- C, 2D form, under an in-plane biaxial strain of -1%: r2SCAN meta-GGA mean NN distance 1.404 Å, vertical distance between the top and bottom atoms 0.000 Å, shortest C–neighbor distance in the first coordination shell 1.404 Å, distance from carbon to the furthest atom in its first coordination sphere 1.404 Å
- RuRhAl₂ (P4/mmm, no. 123): vdW-DF-cx enthalpy of formation -0.87 eV/atom